Simulation summary

Formula; Space group; Case; Theory; Remark; Calculated energy gap [eV]
CrN3U2; No. 71; (010) surface, 7.4-Å-thick slab; TM; doubtful; 0.00
H6Mg2Ru; No. 225; (111) surface, 7.6-Å-thick slab; HSE12; -; 4.89
AuKSSe; No. 87; -; hybrid DFT (HSE06); -; 1.94
Sn2SiGeN4; Cm; -; hybrid DFT (HSE06); -; 1.34